Simulation summary

formula; symmetry; case; functional; remark; result
Si(110), with one H on each top Si atom; -; reaction AsH3 → AsH2* + H* (opening one of the surface's Si-Si bonds), 1.25 nm² cell; r²SCAN+rVV10; not checked against measurements; reaction energy (from the separated reactants to the adsorbed products) 0.12 eV
GaInZnO4; No. 160; substitutional yttrium impurity at the zinc site, ordered structure, charge state +1, phonon-carrier scattering neglected, defect concentration 1×10²⁰ cm⁻³, directionally averaged; HSE06 (partly with r²SCAN force constants) + T-matrix and Boltzmann transport; "the same calculation in r2SCAN missed its lab check on dopants that give free carriers; the defect's scattering is probably a little low; the real, disordered material conducts heat much less well; probably a little high, from the phonon mesh"; "reduction of the lattice thermal conductivity at 300 K 17 %; added thermal resistivity at 300 K 7.8 m K/kW"
solid Ga(py)I3; -; crystal of discrete molecules packed in P-1, 2 f.u. in the primitive cell; rev-vdW-DF2; -; "density 3.138 g/cm³; lowest optical phonon wavenumber at Γ 19 cm-1"
alpha-MoTe2; -; substitutional ruthenium impurity at the molybdenum site; r²SCAN+rVV10; the spin is unsure; "unpaired electrons (charge +2) 0.0; unpaired electrons (charge +1) 1; unpaired electrons (charge 0) 0.0; local moment on the Ru atom (charge +1, in its PAW sphere) 0.26 μB"